Computed values

Crystal & Space group & experiment & Theory & Theoretical band-gap energy [eV] \\
\hline
SrCaBr4 & Cmmm & - & DFT-PBEsol & 4.35 \\
BeS & P42/mnm & BeS (F-43m): band gap = 5.5 eV & DFT (r2SCAN) & 3.76 \\